Calculations on gaseous SiMe2(OSiH3) (name: dimethyl(siloxo)silicon) with r²SCAN-D4//ωB97X-D3(BJ) (remark: not checked against measurements) yield a vertical ionization potential of 7.45 eV, an adiabatic ionization energy (AIE) of 6.20 eV, a vertical electron affinity of 0.34 eV, an adiabatic electron affinity (EA_a) of 1.02 eV and a first VDE of the corresponding monoanion of 1.68 eV. Calculations on gaseous WCl5(SMe) (name: pentachloro(methanethiolato)tungsten) with ωB97M-V//ωB97X-D3(BJ) (remark: not checked against measurements) yield a vertical ionization potential of 9.55 eV and an adiabatic ionisation potential (AIP) for forming the rearranged cation of 8.36 eV. With ωB97M-V//ωB97X-D3(BJ), we obtain for gaseous Mo(PhEt)(CO)3 (name: tricarbonyl(ethylbenzene)molybdenum) (remark: not checked against measurements) a vertical ionization potential of 7.20 eV, an adiabatic ionization energy (AIE) of 6.83 eV, an adiabatic electron affinity (EA_a) of 0.20 eV and a first VDE of the corresponding monoanion of 0.89 eV. Calculations on gaseous Y(EtCp) (name: (ethylcyclopentadienyl)yttrium) with r²SCAN-D4//ωB97X-D3(BJ) (remark: not checked against measurements; a ground state's spin is unsure) yield a vertical ionization potential of 5.04 eV, an adiabatic ionisation potential (AIP) for forming the rearranged cation of 4.74 eV, a vertical electron affinity of 0.82 eV and an adiabatic electron affinity (EA_a) of 0.89 eV. Calculations on gaseous W(NtBu)(NMe2)2 (name: (tert-butylimido)bis(dimethylamido)tungsten) with PBE0-D3(BJ)//ωB97X-D3(BJ) (remark: not checked against measurements) yield a vertical ionization potential of 5.54 eV, an adiabatic ionization energy (AIE) of 5.52 eV, an adiabatic electron affinity (EA_a) of 0.25 eV and a first VDE of the corresponding monoanion of 0.65 eV. With r²SCAN-D4//ωB97X-D3(BJ), we obtain for gaseous Mo(O)Et (name: ethyloxomolybdenum) (remark: not checked against measurements) a vertical ionization potential of 7.40 eV and a vertical electron affinity of 0.49 eV. With B2GP-PLYP-D3(BJ)//ωB97X-D3(BJ), we obtain for gaseous BiI (name: bismuth monoiodide) (remark: not checked against measurements) a vertical ionization potential of 7.69 eV and an adiabatic ionization energy (AIE) of 7.74 eV. With PBE0-D3(BJ)//ωB97X-D3(BJ), we obtain for gaseous AlMe (name: methylaluminium) a vertical ionization potential of 7.68 eV and an adiabatic ionization energy (AIE) of 7.65 eV. With ωB97M-V//ωB97X-D3(BJ), we obtain for gaseous ZrF2Cl2 (name: dichlorodifluorozirconium) a vertical ionization potential of 12.24 eV. With B2GP-PLYP-D3(BJ)//ωB97X-D3(BJ), we obtain for gaseous SiF3O (name: trifluorosiloxy radical) (remark: not checked against measurements) a vertical ionization potential of 13.74 eV, a vertical electron affinity of 3.69 eV, an adiabatic electron affinity (EA_a) of 4.43 eV and a first VDE of the corresponding monoanion of 5.21 eV. Calculations on gaseous PtI4 (name: platinum tetraiodide) with ωB97M-V//ωB97X-D3(BJ) (remark: not checked against measurements; includes a large, rough spin-orbit shift) yield a vertical ionization potential of 8.53 eV. Calculations on gaseous Se(vinyl)2 (name: divinylselenium) with ωB97M-V//ωB97X-D3(BJ) (remark: not checked against measurements) yield a vertical ionization potential of 8.12 eV and an adiabatic ionization energy (AIE) of 7.87 eV. With r²SCAN-D4//ωB97X-D3(BJ), we obtain for gaseous WF2Cl (name: chlorodifluorotungsten) (remark: not checked against measurements) a vertical ionization potential of 8.65 eV, a vertical electron affinity of 1.17 eV, an adiabatic electron affinity (EA_a) of 1.19 eV and a first VDE of the corresponding monoanion of 1.29 eV. With ωB97M-V//ωB97X-D3(BJ), we obtain for gaseous Hf(vinyl)Cl3 (name: trichloro(vinyl)hafnium) (remark: not checked against measurements) a vertical ionization potential of 10.50 eV, an adiabatic ionization energy (AIE) of 9.44 eV, a vertical electron affinity of 0.59 eV, an adiabatic electron affinity (EA_a) of 0.93 eV and a first VDE of the corresponding monoanion of 1.78 eV. Calculations on gaseous Nb(NtBu)Br2 (name: dibromo(tert-butylimido)niobium) with B2GP-PLYP-D3(BJ)//ωB97X-D3(BJ) (remark: not checked against measurements) yield a vertical ionization potential of 7.71 eV, an adiabatic ionization energy (AIE) of 7.28 eV, a vertical electron affinity of 1.33 eV, an adiabatic electron affinity (EA_a) of 1.62 eV and a first VDE of the corresponding monoanion of 1.84 eV. Calculations on gaseous CClBrI (name: bromochloroiodomethyl radical) with CCSD(T)//ωB97X-D3(BJ) (remark: not checked against measurements) yield a vertical ionization potential of 7.93 eV, a vertical electron affinity of 1.07 eV, an adiabatic electron affinity (EA_a) of 2.33 eV and a first VDE of the corresponding monoanion of 3.17 eV.